* a-Hf₀.₅Zr₀.₅O₂/a-SiO₂ stack, O atom (bonded to 3 Zr at 2.04 to 2.12 Å; 1.6 Å into the amorphous Hf0.5Zr0.5O2 from the interface) in a stack: r2SCAN ΔSCF on HSE06 geometries (remark: atoms' shifts narrowly missed their lab check; one small model of the interface) core-level O 1s binding-energy shift (relative to the mean line inside the amorphous Hf0.5Zr0.5O2) 0.49 eV
* SiO₂ on Si₀.₇₅Ge₀.₂₅(001) biaxially strained to the Si lattice constant, O atom (bonded to 1 Si at 1.53 Å; 0.0 Å from the defect's centre; 5.4 Å into the amorphous SiO2 from the interface) at an O dangling bond (backed by one Si) (charge -1; 5.5 Å into the amorphous SiO2 from the interface) in a stack: HSE06 ΔSCF (remark: atoms' shifts narrowly missed their lab check; one small model of the interface; the alloy is an ordered stand-in) core-level O 1s binding-energy shift (relative to the same atom without the defect) -5.26 eV
* monoclinic HfO₂(001) sandwiched between TiN(111) electrodes, O atom (bonded to 4 Hf at 2.09 to 2.24 Å; 4.1 Å into the monoclinic HfO2(001) from the electrode's outer plane) in a stack: PBEsol ΔSCF on r2SCAN geometries (remark: atoms' shifts narrowly missed their lab check; one small model of the interface; the shift's zero is unsure by a few tenths of an eV) core-level O 1s binding-energy shift (relative to the mean line 3 to 5.5 Å from the metal in the monoclinic HfO2(001)) 0.35 eV, initial-state part of the O 1s shift (relative to the mean line 3 to 5.5 Å from the metal in the monoclinic HfO2(001)) 0.30 eV, final-state (screening) part of the O 1s shift (relative to the mean line 3 to 5.5 Å from the metal in the monoclinic HfO2(001)) 0.05 eV
* non-crystalline In–Ga–Zn oxide with [In]:[Ga]:[Zn] = 10:1:1, O atom (neighbours In at 2.15 Å (which has 3 O), In at 2.17 Å (5 O), In at 2.19 Å (5 O), In at 2.37 Å (6 O); 2.45 Å from the defect) at an O vacancy (charge 0; the missing O was bonded to 3 In; nearest metals In at 1.5 Å, In at 1.9 Å, In at 2.6 Å, In at 3.0 Å and In at 3.5 Å): r2SCAN ΔSCF (remark: not checked against measurements; a learned potential made the glass) core-level O 1s binding-energy shift (relative to its element's mean in the defect-free film) 0.10 eV
* α-cristobalite SiO₂ (101) with silanol number αOH = 4.9 nm⁻² (single silanols), O atom (in a molecule with no bond to the surface; bonded to H and P; donating an H bond to O; one of 2 alike) of intact adsorbed BuPO3H2, adsorbed at an areal density of 0.61/nm²: PBEsol ΔSCF on r2SCAN+rVV10 geometries (remark: not checked against measurements) core-level O 1s binding-energy shift (relative to O bonded to H and P in gaseous BuPO3H2) -0.85 eV
* p(2×2)-O/Ir(111) (0.25 ML, fcc hollow), O atom (in C4H10AlO; bonded to C and Al, and to Ir of the surface) of reacted AlMe2(OiPr) (split into C4H10AlO (on Ir and O) and CH3 (on O)), adsorbed at an areal density of 0.98/nm²: RPBE ΔSCF on r2SCAN+rVV10 geometries (remark: not checked against measurements; other products may be lower) core-level O 1s binding-energy shift (relative to O bonded to C and Al in gaseous AlMe2(OiPr), after adding the adsorbate-free surface's work function) -0.36 eV
* a-Al₂O₃/a-InGa₃Zn₂O₈ stack, mean line of the regular O atoms inside the amorphous Al2O3 in a stack: HSE06 ΔSCF (remark: one small model of the interface; includes this model's interface dipole) core-level O 1s binding-energy shift (relative to the mean line inside the amorphous InGa3Zn2O8) 0.13 eV
* (2×1)-reconstructed Si(100) surface with each dimer atom capped by one H, O atom (in C2H4O2; bonded to C, and to Si of the surface) of reacted acetic acid (inserted into a surface Si-Si bond), adsorbed at an areal density of 0.85/nm²: HSE06 ΔSCF on r2SCAN+rVV10 geometries (remark: not checked against measurements; other products may be lower) core-level O 1s binding-energy shift (relative to O bonded to C in gaseous AcOH) -1.85 eV
* amorphous ternary oxide containing indium and zinc in a mole ratio of 5 to 1, O atom (neighbours In at 2.05 Å (which has 5 O), In at 2.11 Å (6 O), In at 2.12 Å (6 O)), defect-free, melt-quenched sample 1: LAK ΔSCF on r2SCAN geometries (remark: not checked against measurements; a learned potential made the glass) core-level O 1s binding-energy shift (relative to its element's mean in the defect-free film) -0.09 eV
* GaP, O-for-P substitution (OP), charge -1, atom: O with 3 Ga at 1.93 to 2.07 Å, part of the defect: r2SCAN ΔSCF (remark: such values missed their lab check) core-level O 1s binding-energy shift (relative to O on P's site at charge +1) -1.28 eV, initial-state part of the O 1s shift (relative to O on P's site at charge +1) -1.40 eV, final-state (screening) part of the O 1s shift (relative to O on P's site at charge +1) 0.12 eV
* Ru(0001)/a-HfO₂/Ru(0001), O atom (bonded to 3 Hf at 2.04 to 2.23 Å; 5.2 Å into the amorphous HfO2 from the electrode's outer plane) in a stack: LAK ΔSCF on r2SCAN geometries (remark: atoms' shifts narrowly missed their lab check; one small model of the interface; the stack has a lower, rebuilt form; the shift's zero is unsure by a few tenths of an eV) core-level O 1s binding-energy shift (relative to the mean line 3 to 5.5 Å from the metal in the amorphous HfO2) -0.28 eV
* Si(001)–SiO₂ interface subjected to a biaxial compression of 1.5%, O atom (bonded to 2 Si at 1.61 to 1.70 Å with an angle of 117°; 3.3 Å from the defect's centre; 0.5 Å into the Si from the interface) at a Si dangling bond (backed by three Si, a model of the Pb1 centre) (charge +1; 1.4 Å into the Si from the interface) in a stack: HSE06 ΔSCF (remark: atoms' shifts narrowly missed their lab check; one small model of the interface; includes this model's interface dipole) core-level O 1s binding-energy shift (relative to the mean line inside the amorphous SiO2 without the defect) -1.15 eV
* monoclinic ZrO₂, Mg-for-Zr substitution adjacent to H in an interstitial position (Mg_Zr–Hᵢ), charge -1, atom: O with 3 Zr at 2.10 to 2.24 Å and 1 Mg at 2.14 Å, 2.1 Å from the defect: PBEsol ΔSCF on r2SCAN geometries (remark: such values missed their lab check) core-level O 1s binding-energy shift (relative to the same site in the perfect crystal) -0.55 eV, core-level O 1s binding-energy shift (relative to the mean over O's sites in the perfect crystal) -0.33 eV
* relaxed Si₀.₅Ge₀.₅(001) capped with SiO₂, O atom (bonded to 2 Si at 1.63 to 1.67 Å with an angle of 117°; 3.1 Å from the defect's centre; 0.4 Å into the amorphous SiO2 from the interface) at a Ge dangling bond (backed by two Si and one Ge) (charge +1; 1.7 Å into the Si0.5Ge0.5 from the interface) in a stack: PBEsol ΔSCF on HSE06 geometries (remark: atoms' shifts narrowly missed their lab check; one small model of the interface; the alloy is an ordered stand-in; a final state kept from drawing electrons into an empty level) core-level O 1s binding-energy shift (relative to the mean line inside the amorphous SiO2 without the defect) -0.94 eV, initial-state part of the O 1s shift (relative to the mean line inside the amorphous SiO2 without the defect) 0.34 eV, final-state (screening) part of the O 1s shift (relative to the mean line inside the amorphous SiO2 without the defect) -1.28 eV
* amorphous InGaZnO₄ (a-InGaZnO₄), O atom (of a hydroxyl; neighbours Ga at 1.97 Å (which has 5 O), Ga at 2.09 Å (5 O), Zn at 2.35 Å (5 O); H at 0.971 Å; 0.97 Å from the defect) at interstitial H (charge -1; as a hydroxyl; nearest metals Ga at 2.5 Å, Ga at 2.5 Å, Ga at 2.8 Å, Ga at 2.9 Å and In at 3.0 Å): LAK ΔSCF on r2SCAN geometries (remark: a learned potential made the glass; metals trap two of the electrons, and in HSE06 such forms are almost never as stable as charge +1; includes a lasting rearrangement of the glass; without the cell's charged background, about 0.2 eV higher per unit of positive charge) core-level O 1s binding-energy shift (relative to its element's mean in the defect-free film) 1.30 eV
* non-crystalline In–Ga–Zn oxide with [In]:[Ga]:[Zn] = 4:1:1, O atom (neighbours Zn at 1.97 Å (which has 4 O), Zn at 2.08 Å (5 O), In at 2.12 Å (5 O), In at 2.21 Å (6 O)), defect-free, melt-quenched sample 4: HSE06 ΔSCF on r2SCAN geometries (remark: not checked against measurements; a learned potential made the glass) core-level O 1s binding-energy shift (relative to its element's mean in the defect-free film) -0.22 eV
* Al₂SiO₅/GaN(0001) interface, O atom (bonded to 3 Al at 1.78 to 1.81 Å; 5.2 Å into the amorphous Al2SiO5 from the interface at the N face (000-1) of GaN) in a stack: PBEsol ΔSCF on HSE06 geometries (remark: atoms' shifts narrowly missed their lab check; one small model of the interface) core-level O 1s binding-energy shift (relative to the mean line inside the amorphous Al2SiO5) -0.07 eV, initial-state part of the O 1s shift (relative to the mean line inside the amorphous Al2SiO5) -0.08 eV, final-state (screening) part of the O 1s shift (relative to the mean line inside the amorphous Al2SiO5) 0.01 eV
* pristine (010) facet of Pnma NiSi (smallest lattice constant b), O atom (bonded to S, and to Si of the surface) of intact adsorbed SOCl2, adsorbed at an areal density of 0.89/nm²: PBEsol ΔSCF on r2SCAN+rVV10 geometries (remark: not checked against measurements; the thin slab distorts; the surface is metastable, as it has a lower form; at best metastable, as a reacted form is lower) core-level O 1s binding-energy shift (relative to O bonded to S in gaseous SOCl2, after adding the adsorbate-free surface's work function) -2.23 eV
* amorphous In-Zn oxide (In:Zn = 2:1), O atom (neighbours In at 2.17 Å (which has 6 O), In at 2.20 Å (3 O), In at 2.23 Å (6 O), In at 2.34 Å (6 O); 3.5 Å from the defect) at an O vacancy (charge 0; the missing O was bonded to 3 In; nearest metals In at 1.7 Å, In at 1.8 Å, In at 2.8 Å, In at 3.3 Å and In at 3.7 Å): r2SCAN ΔSCF (remark: not checked against measurements; a learned potential made the glass) core-level O 1s binding-energy shift (relative to its element's mean in the defect-free film) -0.33 eV
* (0001)-oriented 4H-SiC with a single OH attached to every outermost silicon atom, O atom (bonded to C and Hf; accepting an H bond from O; one of 4 alike) of intact adsorbed Hf(OMe)4, adsorbed at an areal density of 1.02/nm²: PBEsol ΔSCF on r2SCAN+rVV10 geometries (remark: not checked against measurements; an idealized termination) core-level O 1s binding-energy shift (relative to O bonded to C and Hf in gaseous Hf(OMe)4) -1.26 eV
* Al₂O₃ on the As-terminated (001) face of GaAs, O atom (bonded to 2 Al at 1.66 to 1.67 Å with an angle of 167°; 4.7 Å into the amorphous Al2O3 from the interface) in a stack: r2SCAN ΔSCF on HSE06 geometries (remark: atoms' shifts narrowly missed their lab check; one small model of the interface) core-level O 1s binding-energy shift (relative to the mean line inside the amorphous Al2O3) -1.05 eV
* non-crystalline In–Ga–Zn oxide with [In]:[Ga]:[Zn] = 1:1:2, O atom (neighbours Ga at 1.84 Å (which has 4 O), Zn at 2.06 Å (5 O), Zn at 2.08 Å (5 O), Zn at 2.15 Å (4 O)), defect-free, melt-quenched sample 3: HSE06 ΔSCF on r2SCAN geometries (remark: not checked against measurements; a learned potential made the glass) core-level O 1s binding-energy shift (relative to its element's mean in the defect-free film) 0.05 eV
* amorphous Ga₂O₃ (a-Ga₂O₃), O atom (neighbours Ga at 1.82 Å (which has 4 O), Ga at 1.83 Å (4 O), Ga at 1.85 Å (4 O)), defect-free, melt-quenched sample 3: LAK ΔSCF on r2SCAN geometries (remark: not checked against measurements; a learned potential made the glass) core-level O 1s binding-energy shift (relative to its element's mean in the defect-free film) 0.45 eV
* amorphous Al2O3 on amorphous InGaZnO4, O atom (bonded to 1 Ga at 1.82 Å, 1 Al at 1.82 Å and 1 In at 2.15 Å; 2.6 Å from the defect's centre; 0.2 Å into the amorphous Al2O3 from the interface) at an O vacancy with added N (charge -1; 2.6 Å into the amorphous Al2O3 from the interface) in a stack: PBEsol ΔSCF on HSE06 geometries (remark: atoms' shifts narrowly missed their lab check; one small model of the interface; includes a wider rearrangement of the stack; the band offset between the layers probably has the wrong sign) core-level O 1s binding-energy shift (relative to the mean line inside the amorphous InGaZnO4 without the defect) 0.20 eV, initial-state part of the O 1s shift (relative to the mean line inside the amorphous InGaZnO4 without the defect) -0.46 eV, final-state (screening) part of the O 1s shift (relative to the mean line inside the amorphous InGaZnO4 without the defect) 0.66 eV